{"compound": "Mg-Zn compound MgZn", "space_group": "P63/mmc", "method": "CHGNet 0.3.0 (machine-learned potential)", "volume [A^3/atom]": 18.3}
{"compound": "Sc2LaAlO6", "space_group": "R3", "method": "DFT-LDA", "volume [A^3/atom]": 11.6}